ordered CsK0.5Rb0.5O2Cl [Cm] by r²SCAN+D4 => V/N 27.9 Å3/atom
CdRb2F2Br2 [I4/mmm] by HSE => V/N 26.4 Å3/atom
TiNH [F-43m] by SCAN => V/N 8.4 Å3/atom
W3V2CN4 [P3m1] by r²SCAN => V/N 9.6 Å3/atom
Ga3Pd2 [P-3m1] by r²SCAN => V/N 16.2 Å3/atom
ScKRbF5 [Pmmm] by TM => V/N 18.9 Å3/atom
Hg3S2Se [P31m] by GGA-PBEsol => V/N 26.5 Å3/atom
Mo2O3 [R-3c], +1% uniaxial strain along [11-20] by r²SCAN+SOC => V/N 10.5 Å3/atom